When Ag₂TeCl₆ (space group R3̄, rhombohedral) (+1% biaxial strain in the (11-20) plane, other dimensions held) is calculated with HSE06+D3(BJ), the calculated E_g is 3.5 eV. We ran DFT-r2SCAN on HfZrCo2Zn2 (space group Amm2) (+3% shear strain between [010] and [100]) and found that its calculated E_g is 0.0 eV. When Pb5S2SeTe2 (space group I4mm) is calculated with HSEsol (remark: doubtful: the cells may differ in a second way, such as a distortion that only some of them made, so their differences needn't come from the stated change), the calculated E_g is 0.9 eV. We ran DFT-PBEsol on Mo₄AuGeC₂ (space group P6̄m2, hexagonal) (-1.6% uniaxial strain along [11-20]) and found that its calculated E_g is 0.0 eV.